Within transition-state theory on RPBE//r2SCAN+rVV10, the etch step CH3F(g) → CH3 (on 1 O) + F (on 1 Hf), with the surface's O-Hf formed, and Hf-O parted (CH3F breaking its C-F bond) on bare amorphous HfO2 surface (1.19 nm² slab cell) (remark: not checked against measurements; one patch of a glass that a learned potential made) is found to have a log10 of the rate of crossing the barrier in s⁻¹ (from the gas at 1 Torr, per free site, 250 °C) of -8.8, a log10 of the rate of crossing the barrier in s⁻¹ (from the gas at 1 Torr, per free site, 600 °C) of -4.4, a log10 of the rate constant of crossing the barrier in s⁻¹ (from the adsorbed state, 25 °C) of -10.7, a log10 of the rate constant of crossing the barrier in s⁻¹ (from the adsorbed state, 250 °C) of -0.9 and a log10 of the rate constant of crossing the barrier in s⁻¹ (from the adsorbed state, 600 °C) of 4.4. atomic fluorine incorporated interstitially just below the Al-terminated (100) facet of NiAl (1.5 × 10¹⁴ F atoms/cm², most stable position down to a depth of 2.15 Å) was studied in RPBE on rescaled rev-vdW-DF2 geometries (remark: the same calculation in rev-vdW-DF2 missed its lab check on pure metals; the clean slab may be magnetic), where its absorption energy (F taken from gaseous HF minus ½ H2, negative if exothermic) equals 2.09 eV. Within HSE06 on r2SCAN geometries, an O atom (bonded to 3 Ga; 3.84 Å from the defect) at an O vacancy (charge +2; the missing O was bonded to 3 Ga; nearest metals Ga at 2.0 Å, Ga at 2.1 Å, Ga at 2.7 Å, Ga at 2.9 Å and Ga at 3.3 Å) in amorphous Ga-Zn-O with Ga:Zn = 5:1 (remark: such values missed their lab check; a learned potential made the glass; includes a lasting rearrangement of the glass) is found to have a quadrupole coupling C_Q of ¹⁷O of 5.40 MHz. Within r2SCAN+rVV10, a shorted capacitor of tetragonal (P4mm) BaTiO3 (001) between Pt(001) electrodes (17 cation planes thick, ending in TiO2, fcc Pt strained to fit the film, abrupt single-domain model, with Sn in place of all the outermost cations at its top interface, polarized toward the top interface, planes counted from the interface that the polarization points away from) (remark: not checked against measurements) is found to have a density of states at the Fermi level in cation plane 13 of 0.00033 per eV per cation, a density of states at the Fermi level in cation plane 14 of 0.00033 per eV per cation, a density of states at the Fermi level in cation plane 15 of 0.0096 per eV per cation, a density of states at the Fermi level in cation plane 16 of 0.017 per eV per cation and a density of states at the Fermi level in cation plane 17 of 0.086 per eV per cation. An O atom (bonded to 3 Zn; to 1 Ga and 3 Zn without the defect; 2.87 Å from the defect) at an O vacancy with one H 3.0 Å away (charge -1; as H on metal; the missing O was bonded to 2 Ga and 2 Zn; the metals nearest to the vacant site are Ga at 1.1 Å, Ga at 1.7 Å, Zn at 2.5 Å, Ga at 3.2 Å and Zn at 3.4 Å) in amorphous Ga-Zn-O with Ga:Zn = 2:1 was studied in LAK on r2SCAN geometries (remark: such values missed their lab check; a learned potential made the glass; metals trap two of the electrons; includes a lasting rearrangement of the glass), where its quadrupole coupling C_Q of ¹⁷O equals 3.68 MHz. The Co_{Si} defect in orthorhombic N2 O1 Si2 (#36) (charge 0, spin 5/2, about C1 symmetry, nucleus: N with 2 Si at 1.71 to 1.72 Å and 1 Co at 1.84 Å, 1.84 Å from the atom with the most spin) was studied in DD-PBE0 on HSE06 geometries, where its isotropic ¹⁴N hyperfine coupling a equals 10.4 MHz, its axial ¹⁴N hyperfine coupling b (A∥ = a + 2b) equals -2.16 MHz and its net spin on the atom (in its Voronoi cell) equals 0.424 electrons. Within PBE0-D3(BJ)//ωB97X-D3(BJ), the reactant complex of the gas-phase abstraction Hf(N(CH3)2)3Cp + OH → Hf(CH3NCH2)(N(CH3)2)2Cp + H2O (spin-1/2 state) (remark: not checked against measurements) is found to have an enthalpy at 298 K relative to the separated reactants of -214.2 kJ/mol. Within HSE06 on r2SCAN geometries, a Zn atom (bonded to 4 O; to 5 O without the defect; 3.75 Å from the defect) at interstitial H (charge -1; as a hydroxyl; nearest metals Zn at 2.2 Å, In at 2.4 Å, In at 2.5 Å, In at 2.7 Å and In at 3.1 Å) in amorphous In-Zn oxide (In:Zn = 5:1) (remark: such values missed their lab check; a learned potential made the glass; the structure isn't a minimum in HSE06; it may ionize in a larger cell; metals trap two of the electrons, and in HSE06 such forms are almost never as stable as charge +1; includes a lasting rearrangement of the glass) is found to have a quadrupole coupling C_Q of ⁶⁷Zn of 19.4 MHz. The Ti_{i} defect in triclinic Ge4 S3 Se1 (#2) (ordered phase of the alloy) was studied in G₀W₀@r2SCAN + r2SCAN+rVV10 relaxation energies (remark: a lower state may be missing; less sure for a partly filled d or f shell; a charge may not be stable; not converged with the cell's size; not checked against measurements), where its transition level above valence band (+4/+3) equals 0.28 eV. NO adsorbed on Cl-precovered Ir(111) with 7.8 Cl atoms per nm² (slab cell with a surface area of 1.03 nm²) was studied in rev-vdW-DF2 (remark: this method missed its lab check on clean surfaces; the layer rearranges into a higher form than its reference, and a lower one may exist; the search may have missed a lower arrangement of the layer), where its adsorption energy (negative if bound) equals -1.92 eV and its change in adsorption energy from the clean surface (positive if weaker) equals 0.31 eV. The B_{Mg}–Li_{Mg} pair in cubic Mg1 O1 (#225) (charge -1, spin 1/2, about Cs symmetry, nucleus: O with 1 B at 1.58 Å and 5 Mg at 2.08 to 2.36 Å, 1.58 Å from the atom with the most spin) was studied in HSE06, where its principal ¹⁷O hyperfine value (smallest in size) equals -61.9 MHz, its principal ¹⁷O hyperfine value (middle in size) equals -62.1 MHz, its principal ¹⁷O hyperfine value (largest in size) equals -78.6 MHz and its core-polarization part of the isotropic ¹⁷O hyperfine coupling equals 2.32 MHz. SiHCl3* → SiHCl2* + Cl* on Co/Si-terminated CoSi(100) with 3.2 Me-amd per nm² (1.56 nm² cell, Me-amd: N,N'-dimethylacetamidinate) was studied in rev-vdW-DF2 (remark: this method missed its lab check on clean surfaces' barriers; the layer has a lower arrangement that the search missed; the barrier may be too low, as DFT didn't follow the whole path), where its activation barrier from the adsorbed reactant equals 0.59 eV and its energy of the transition state relative to the gas-phase reactant equals 0.03 eV.